Compound	Symmetry	Method	Result
C13H14O3S2	P21, no. 4	r²SCAN+rVV10	2p-projected electron count per C site in the occupied bands 2.9; centre of gravity of the occupied C 2p states with respect to the top of the valence band -4.68 eV; 1s-projected electron count per H site in the occupied bands 0.7; centre of gravity of the occupied H 1s states with respect to the top of the valence band -5.53 eV; 2p-projected electron count per O site in the occupied bands 4.7; centre of gravity of the occupied O 2p states with respect to the top of the valence band -4.14 eV
HgPtTeO6	P-31c, no. 163	DFT (r2SCAN)	energy above the ground-state hull 0.0 meV/atom; cohesion energy 3.62 eV per atom; ρ_calc 8.78 g/cc; SOC-corrected formation energy -0.786 eV per atom
Cs2LiCmCl6	Fm-3m, no. 225	r²SCAN+rVV10	cesium electric field gradient (V_zz) 0.00 ×10²¹ V/m²; lithium electric field gradient (V_zz) 0.00 ×10²¹ V/m²; V_zz at the Cm site 0.00 ×10²¹ V/m²; chlorine electric field gradient (V_zz) 3.69 ×10²¹ V/m²; asymmetry parameter of the electric field gradient at Cl 0.00; magnitude of the Cl quadrupole coupling constant 7.30 MHz
C26H20N2O2S4	P-1, no. 2	r²SCAN+rVV10	mean atoms-in-molecules (AIM) charge on C 0.11 e; mean atoms-in-molecules (AIM) charge on H 0.05 e; mean atoms-in-molecules (AIM) charge on O -1.20 e; mean atoms-in-molecules (AIM) charge on N -1.29 e; mean atoms-in-molecules (AIM) charge on S 0.27 e